Crystal, Space group, Case, Theory, Remark, ²⁷Al quadrupolar coupling constant [MHz], net spin within the atom's Voronoi cell [electrons]
theta-aluminium oxide, C2/m, "(H_i–H_i) defect complex, charge +1, spin 1/2, about C1 symmetry, nucleus: Al with 6 O at 1.85 to 2.01 Å, 3.99 Å from the atom with the most spin", r²SCAN on HSE06 geometries, this charge is never the stable one, 3.03, 0.005
w-aluminium nitride, -, "(B_Al–B_Al) defect complex, charge +1, spin 1/2, about C1 symmetry, nucleus: Al with 4 N at 1.88 to 1.93 Å, 4.29 Å from the atom with the most spin", PBEsol on HSE06 geometries, -, 2.41, 0.014